First-principles data

LiFe₂O₅B (No. 10), element: Li
functional: r²SCAN+U
average Li binding energy: 4.87 eV atom⁻¹
mean deinsertion voltage from the starting composition to the Li-free host: 4.87 V
volume change upon lithium uptake relative to the lithium-free structure: 2.5 %
energy above competing phases after complete Li removal: 176 meV per atom
V_avg for complete Li removal: 4.87 V

lithium magnesium rhodium chloride LiMgRhCl₆ (No. 10), element: Li
functional: r2SCAN meta-GGA
average Li binding energy: 4.56 eV atom⁻¹
mean deinsertion voltage from the starting composition to the Li-free host: 4.56 V
volume change upon lithium uptake relative to the lithium-free structure: 3.8 %
energy above competing phases after complete Li removal: 69 meV per atom
V_avg for complete Li removal: 4.56 V

MnLiPO₄ (No. 63), element: Li
functional: r²SCAN+U
average Li binding energy: 3.59 eV atom⁻¹
mean deinsertion voltage from the starting composition to the Li-free host: 3.59 V
volume change upon lithium uptake relative to the lithium-free structure: 10.5 %
energy above competing phases after complete Li removal: -47 meV per atom
V_avg for complete Li removal: 3.59 V

CoLiPO₄ (No. 4), element: Li
functional: r²SCAN+U
average Li binding energy: 4.64 eV atom⁻¹
mean deinsertion voltage from the starting composition to the Li-free host: 4.64 V
volume change upon lithium uptake relative to the lithium-free structure: 39.4 %
energy above competing phases after complete Li removal: 83 meV per atom
energy above hull after full Li removal: 83 meV per atom

lithium manganese oxide LiMnO₂ (No. 59), element: Li
functional: r²SCAN+U
average Li binding energy: 3.74 eV atom⁻¹
mean deinsertion voltage from the starting composition to the Li-free host: 3.74 V
volume change upon lithium uptake relative to the lithium-free structure: 16.0 %
energy above competing phases after complete Li removal: 193 meV per atom
V_avg for complete Li removal: 3.74 V

VLiSi₂O₆ (No. 15), element: Li
functional: r²SCAN+U
average Li binding energy: 3.42 eV atom⁻¹
mean deinsertion voltage from the starting composition to the Li-free host: 3.42 V
volume change upon lithium uptake relative to the lithium-free structure: 1.6 %
energy above competing phases after complete Li removal: 61 meV per atom
V_avg for complete Li removal: 3.42 V

LiMnVO4F (P-1), element: Li
functional: r²SCAN+U
average Li binding energy: 4.52 eV atom⁻¹
mean deinsertion voltage from the starting composition to the Li-free host: 4.52 V
volume change upon lithium uptake relative to the lithium-free structure: 6.9 %
energy above competing phases after complete Li removal: 70 meV per atom
V_avg for complete Li removal: 4.52 V

LiCrSiO4 (Imma), element: Li
functional: r²SCAN+U
average Li binding energy: 4.93 eV atom⁻¹
mean deinsertion voltage from the starting composition to the Li-free host: 4.93 V
volume change upon lithium uptake relative to the lithium-free structure: 5.4 %
energy above competing phases after complete Li removal: 305 meV per atom
V_avg for complete Li removal: 4.93 V

lithium cobalt manganese oxide LiCoMnO₄ (No. 74), element: Li
functional: PBE+U
average Li binding energy: 4.69 eV atom⁻¹
mean deinsertion voltage from the starting composition to the Li-free host: 4.69 V
volume change upon lithium uptake relative to the lithium-free structure: 1.3 %

Mn₂LiAsO₆ (No. 146), element: Li
functional: r2SCAN meta-GGA
average Li binding energy: 3.69 eV atom⁻¹
mean deinsertion voltage from the starting composition to the Li-free host: 3.69 V
volume change upon lithium uptake relative to the lithium-free structure: 4.8 %
energy above competing phases after complete Li removal: 78 meV per atom
V_avg for complete Li removal: 3.69 V

LiMgFeV2O8 (Cm), element: Li
functional: r²SCAN+U
average Li binding energy: 4.85 eV atom⁻¹
mean deinsertion voltage from the starting composition to the Li-free host: 4.85 V
volume change upon lithium uptake relative to the lithium-free structure: 4.0 %
energy above competing phases after complete Li removal: 85 meV per atom
V_avg for complete Li removal: 4.85 V

LiCrC₂O₆ (No. 148), element: Li
functional: r²SCAN+U
average Li binding energy: 5.32 eV atom⁻¹
mean deinsertion voltage from the starting composition to the Li-free host: 5.32 V
volume change upon lithium uptake relative to the lithium-free structure: -1.4 %
energy above competing phases after complete Li removal: 109 meV per atom
V_avg for complete Li removal: 5.32 V

FeLiSiO₄ (No. 7), element: Li
functional: r²SCAN+U
average Li binding energy: 5.23 eV atom⁻¹
mean deinsertion voltage from the starting composition to the Li-free host: 5.23 V
volume change upon lithium uptake relative to the lithium-free structure: -12.9 %
energy above competing phases after complete Li removal: 326 meV per atom
V_avg for complete Li removal: 5.23 V

RhLiGeO₄ (No. 74), element: Li
functional: r2SCAN meta-GGA
average Li binding energy: 4.72 eV atom⁻¹
mean deinsertion voltage from the starting composition to the Li-free host: 4.72 V
volume change upon lithium uptake relative to the lithium-free structure: -0.1 %
energy above competing phases after complete Li removal: 213 meV per atom
V_avg for complete Li removal: 4.72 V